Calculated properties

We ran RPBE ΔSCF on r2SCAN+rVV10 geometries on a Sn atom (in C6H18N3Sn; bonded to 3 N, and to Ir of the surface) of reacted Sn(NMe2)4 (split into C6H18N3Sn (on Ir) and C2H6N (on Ir)) on adsorbate-free Ir(111) (coverage 0.98 per nm²) (remark: not checked against measurements; other products may be lower) and found that its core-level Sn 3d5/2 binding-energy shift (relative to Sn bonded to 4 N in gaseous Sn(NMe2)4, after adding the adsorbate-free surface's work function) is -0.28 eV.
We ran RPBE-D3//r2SCAN+rVV10 on AsH3/Cl/Si0.5Ge0.5(100)-(2×1) with 1 ML Cl, i.e. one Cl per surface dimer atom (coverage 0.82 per nm², intact) (remark: not checked against measurements; one random arrangement of the alloy) and found that its energy of adsorption, negative when adsorption is favorable is -0.16 eV.
We ran ωB97M-V with measured sublimation enthalpies on the reaction Rh(CH2CHCH2)3(g) + 3/2 H2(g) → Rh(s) + 3 CH3CHCH2(g) (remark: this method missed its lab check) and found that its change in enthalpy on reaction, ΔH, at 298 K is -2.56 eV.
We ran HSE06 on r2SCAN geometries on an O atom (bonded to 1 Ga and 3 Zn at 1.89 to 2.03 Å) in amorphous InGaZnO4 (cooled at 3 K/ps) (defect-free, quenched sample 4) (remark: such values missed their lab check; a learned potential made the glass) and found that its NQCC C_Q for ¹⁷O is 1.89 MHz.
When the reaction H* + H* → H2(g) (recombinative desorption) at the two atoms of one dimer (Si-H and Ge-H) on strained Si0.75Ge0.25(001)-(2×1):H, lattice-matched in plane to Si (strain −1.0%) (2.36 nm² cell) is calculated with RPBE//r2SCAN+rVV10 (remark: not checked against measurements; one random arrangement of the alloy; other bonds change too; the surface rearranged as it relaxed), the reaction energy including product desorption is 1.33 eV, the reaction energy, final state = products on the surface before desorption is 1.35 eV and the desorption energy of the gas-phase product is -0.03 eV.
We ran DD-PBE0 on a single absorbed water molecule in amorphous Ga2O3 (as H2O or 2 OH) (at a site beside a void where it rests at charge 0 as two hydroxyls, with O bonded to Ga at 1.89 Å, Ga at 1.92 Å, and O bonded to Ga at 1.93 Å, Ga at 2.14 Å, Fermi level at the conduction band minimum, against water vapour) (remark: a learned potential made the glass; not checked against measurements, and a related check on crystals missed; without dispersion; one site in one model) and found that its formation energy in charge state 0 is -1.51 eV.
When a free-standing (11-20) film of 10 cation layers cut from wurtzite (P63mc) ZnO (with 1 × (3 O replaced by 2 N) on each face per 29 Å² cell) is calculated with PBEsol on r2SCAN+rVV10 geometries (remark: not checked against measurements), the surface formation energy (mean of both faces, relative to the crystal and free NH3 and H2O at 0 K) is 3.22 J/m^2, the energy relative to the bulk wurtzite (P63mc) phase and free NH3 and H2O at 0 K is 585.6 meV per cation, the ΔE_rxn for the bare film reacting with NH3 to release H2O, per 3 O exchanged for 2 N (negative = exothermic) is 3.955 eV and the abs. face-to-face vacuum-level offset is 0.01 eV.
When an N atom (bonded to 2 C and Si, and to Al of the surface) of intact adsorbed SiH2(NMe2)2 on bare NiAl(110) surface (coverage 1.08 per nm²) is calculated with r2SCAN+rVV10, the N–C bond length is 1.48 angstrom, the N–Si bond length is 1.82 angstrom, the N–Al(surf) bond length is 2.16 angstrom and the height above the topmost non-hydrogen atom of the adsorbate-free surface is 2.3 angstrom.
We ran PBE0-D3(BJ) on the gas-phase reaction Hf(NMe2)3(O2CH) → HfH(NMe2)3 + CO2 (remark: not checked against measurements) and found that its ΔH‡ (298 K), one step is 175.7 kJ mol⁻¹ and its S_TS − S_reactants at 298 K and 1 bar, single step is -1 J/(mol K).
We ran scalar-relativistic MP2 on a single gas-phase pair of neutral B and I atoms (lowest electronic state found, relative to the separate atoms) (remark: not checked against measurements) and found that its pair potential V(r) at r = 0.5 Å is 600.6 eV, its pair potential V(r) at r = 0.6 Å is 350.7 eV, its pair potential V(r) at r = 0.7 Å is 212.9 eV, its pair potential V(r) at r = 0.8 Å is 135.3 eV, its pair potential V(r) at r = 0.9 Å is 89.12 eV and its pair potential V(r) at r = 1 Å is 58.97 eV.
When full-Heusler Ni2HfSn in Fm-3m (r2SCAN structure) is calculated with r2SCAN with spin–orbit coupling, the mean Fermi velocity v_F is 4.75 ×10⁵ m/s.
When the band of the antisymmetric Si-O stretch of O bonded to two Si (one mode per cell) at the reacting site after the step O-H* + SiMe3Cl → O-SiMe2Cl* + CH4 on amorphous SiO2 with 4.1 OH per nm² (1.5 nm² cell) is calculated with GGA-PBEsol (remark: not checked against measurements; one small patch, and a learned potential made the glass; the product may have lower forms), the infrared intensity per cell for polarization perpendicular to the surface is 280 km/mol.
When the gas-phase dissociative ionization e⁻ + MoO2EtCl → MoO2Et + Cl⁺ + 2 e⁻ is calculated with CCSD(T)//ωB97X-D3(BJ) (remark: not checked against measurements; some of this molecule's thresholds have a large triples correction), the 0 K thermochemical limit for the reaction is 17.22 eV.
We ran rev-vdW-DF2 on one Nb atom on free-standing monolayer 1H-TaS2 with one S vacancy in the upper face (where it lands from below) (remark: the same calculation in r2SCAN+rVV10 missed its lab check) and found that its height relative to the layer mid-plane (negative below) is -2.24 angstrom.
We ran HSE06 on r2SCAN geometries on an O atom (bonded to 2 In and 1 Ga; 2.56 Å from the defect) at an O vacancy (charge 0; the missing O was bonded to 1 In and 3 Ga; nearest metals In at 1.5 Å, Ga at 1.6 Å, Ga at 2.7 Å, Ga at 2.7 Å and Ga at 3.1 Å) in amorphous indium-gallium oxide (1:1 In:Ga) (remark: such values missed their lab check; a learned potential made the glass; includes a lasting rearrangement of the glass) and found that its NQCC C_Q for ¹⁷O is 6.10 MHz.
We ran LAK on r2SCAN geometries on an O atom (bonded to 2 In and 1 Ga; 3.32 Å from the defect) at an O vacancy (charge +2; the missing O was bonded to 3 In and 1 Ga; nearest metals In at 2.1 Å, In at 2.5 Å, In at 2.5 Å, Ga at 2.8 Å and Ga at 3.7 Å) in amorphous oxide with a metal composition of In:Ga:Zn = 3:2:1 (remark: such values missed their lab check; a learned potential made the glass) and found that its NQCC C_Q for ¹⁷O is 4.99 MHz.